crystal; space group; case; method; result
germanium monosulfide; -; two-dimensional (2D) nanosheet; HSE06@PBE; calculated lowest direct bandgap 2.605 eV
orthorhombic YSc2N3; Cmcm; -; DFT-r2SCAN; calculated lowest direct bandgap 0.906 eV
tetragonal HfZr2SnO8; I-42m; -; optB88-vdW; harmonic mean of the directional hole effective masses 1.528 m0
OsGe; P213; +0.8% biaxial strain in the (111) plane; HSE06@PBE; calculated band gap 0.79 eV